Simulation summary

Compound	Space group	System	Functional	Remark	Result
Mo	Im-3m, No. 229	self-supporting film (orientation (110), thickness 0.67 nm), 3 atomic layers, with 7.1 H atoms/nm² adsorbed in an ordered layer on the top face	r2SCAN	-	optimized spacing between layers 1 and 2, counted from the top surface 2.182 Å; optimized spacing between layers 2 and 3, counted from the top surface 2.144 Å
SiH2(NMe2)2 adsorbed on Ru(0001), with a quarter layer of O in hcp hollows (2×2)	-	coverage 0.99 per nm², intact	r2SCAN+rVV10	at best metastable, as a reacted form is lower in r2SCAN+rVV10; a bond of the surface opens	largest-magnitude change in C-N bond length on adsorption (signed) 0.027 Å
diamond cubic Si	-	substitutional Ga atom adjacent to a Fe interstitial, charge +1, spin 2, about Cs symmetry, nucleus: Si with 4 Si at 2.36 to 2.42 Å and 1 Fe at 2.72 Å, 2.72 Å from the atom with the most spin	HSE06	-	net spin within the atom's Voronoi cell 0.036 electrons; local s-channel spin population (PAW-sphere projection) 0.003 electrons; p-projected spin magnetization within the atom's PAW sphere 0.017 electrons; integrated d spin density inside the atomic PAW sphere 0.001 electrons
amorphous SiO2 with 4.1 OH per nm², carrying the product of O-H* + Ru(EtCp)(dmpd) → O-Ru(EtCp)* + Hdmpd	-	H2 adsorbed, 1.45 nm² cell	r2SCAN+rVV10	not checked against measurements; one patch of a glass that a learned potential made; the precursor's own reaction is doubtful; the slab has a lower form	molecular adsorption energy, E(surface + molecule) − E(surface) − E(molecule) -0.43 eV